DD-PBE0 on HSE06 geometries run on 3C-SiC (space group F-43m), vacancy of C next to a vacancy of Si, 3C polytype, charge +1, spin 3/2, about C3v symmetry (remark: a state with opposed spins is lower; not HSE06's ground state) finished: net spin on all the C atoms = 2.78 electrons, net spin on all the Si atoms = 0.22 electrons